Computed values

m-HfO2(-111) with 2.3 terminal and 2.3 bridging OH nm⁻², after F substitution of 3.1 OH nm⁻², reaction OH(surface) + HF(g) → F(surface) + H2O(g), 1.31 nm² supercell | RPBE//r2SCAN+rVV10 (remark: not checked against measurements) | mean energy of reaction for building up this coverage from zero: -0.55 eV | mean energy change of the reaction on going from 1.5 nm⁻² to this coverage: -0.49 eV